We ran harmonic transition-state theory on optB88-vdW//rev-vdW-DF2 on the reaction RuCp(CO)* → Ru(CO)* + (Cp)* on Ru(10-15) (remark: the same calculation in rev-vdW-DF2 missed its lab check on barriers; an adsorbate's ring lies on the surface, and has nearly left its metal) and found that its log10(k1/s⁻¹), forward step, T = 200 °C is 5.7, its log10(k1/s⁻¹), forward step, T = 300 °C is 7.0 and its log10(k1/s⁻¹), forward step, T = 400 °C is 8.0.
When the reaction O-SiHMe2* + O3 → O-SiHMe(OOOMe)* (oxidant's insertion; following O-H* + SiH2Me2 → O-SiHMe2* + H2; the grafted Si is bonded to one O of the surface) on α-cristobalite SiO2(101) with 4.9 single silanols per nm² (1.63 nm² cell) is calculated with ωB97M-V//r²SCAN+rVV10 (remark: not checked against measurements; a lower path may exist; a spin crossing wasn't calculated; one determinant describes ozone poorly; other bonds change too), the activation energy from the adsorbed state is 1.27 eV, the ETS − E(separated reactants) is 0.94 eV, the reverse barrier is 4.27 eV and the overall activation energy, largest rise from any state to a later one is 1.27 eV.
We ran PBEsol on HSE06 geometries on a complex of an oxygen-for-arsenic substitution and a boron-for-gallium substitution in zinc-blende gallium arsenide (charge 0, spin 1/2, about C3v symmetry, nucleus: Ga with 4 As at 2.44 to 2.49 Å, 3.9 Å from the atom with the most spin, mean of 6 alike) (remark: this charge is never the stable one) and found that its Voronoi atomic spin population ρ is 0.006 electrons.
We ran optB88-vdW//rev-vdW-DF2 on CNH(ads) → CN(ads) + H(ads) on HfSi(210) (Si termination, b < c < a setting) (remark: not checked against measurements) and found that its reaction energy at infinite separation of the adsorbed species is -0.01 eV.
We ran r²SCAN-D4/SMD//B3LYP-D4 with no outer waters on the reduction [Sn(C6H4O2)(OH)4]²⁻ + 2 H⁺ + 2 e⁻ = [Sn(C6H4O2)(OH)2]²⁻ + 2 H2O in aqueous solution (ligand, in any protonation state: catecholate) (remark: the same calculation in ωB97M-V/SMD missed its lab check; the method's mean absolute error on like measurements is 0.26 V) and found that its standard reduction potential vs. SHE is -0.19 V.
We ran optB88-vdW//rev-vdW-DF2 on the reaction Zr(C2H4)Cl3* → ZrCl3* + C2H4* on Al-terminated D023-ZrAl3(110) (remark: this method puts whole depositions too far uphill) and found that its reaction energy at infinite separation of the adsorbed species is 0.52 eV.
When a nickel-for-zirconium substitution in m-zirconia (charge +2, spin 1, about C1 symmetry, nucleus: O with 3 Zr at 2.06 to 2.14 Å, 4.73 Å from the atom with the most spin) is calculated with DD-PBE0 on HSE06 geometries (remark: a lower, rearranged state exists), the Fermi contact hyperfine coupling a_iso of ¹⁷O is -4.42 MHz, the ¹⁷O dipolar hyperfine coupling T (A∥ = a_iso + 2T) is -6.03 MHz, the ¹⁷O nuclear quadrupole coupling e²Qq/h is -0.62 MHz and the Voronoi atomic spin population ρ is 0.070 electrons.
We ran B3LYP-D4/C-PCM with no outer waters on the water-solvated [Cu(NO3)(OH)(H2O)4] complex (octahedral, doublet, ligand bound by 1 O; ligand, in any protonation state: nitrate) and found that its Cu–O bond distance to the ligand is 2.049 Å, its copper–hydroxide bond length is 1.889 Å, its shortest bond distance between copper and an aqua ligand is 2.092 Å and its maximum Cu–O distance to coordinated water is 2.417 Å.